gas-phase reaction GaH2(NHMe) → GaH + MeNH2 by r2SCAN-D4//PBE0-D3(BJ) (remark: not checked against measurements) -> reaction enthalpy at 298 K 135.0 kJ/mol
gas-phase protolysis Rh(C2H4)2Cp + HI → Rh(C2H4)2I + CpH by ωB97M-V//ωB97X-D3(BJ) (remark: this method missed its lab check on transition metals' reaction enthalpies) -> reaction enthalpy at 298 K 70.2 kJ/mol, Gibbs energy of reaction at 100 °C and 1 bar 57.9 kJ/mol, Gibbs energy of reaction at 200 °C and 1 bar 54.8 kJ/mol, Gibbs energy of reaction at 300 °C and 1 bar 51.9 kJ/mol, Gibbs energy of reaction at 400 °C and 1 bar 49.1 kJ/mol